Simulation summary

Crystal & Symmetry & System & Functional & Remark & Directional harmonic mean hole mass ⟨1/mh*⟩⁻¹ [m_e] \\
\hline
Pb2P2S7 & C2 & -0.5% uniaxial strain along [001] & mBJ & - & 1.257 \\
trigonal K2GeF6 & - & +0.75% uniaxial strain along [0001] & LDA & doubtful & 4.779 \\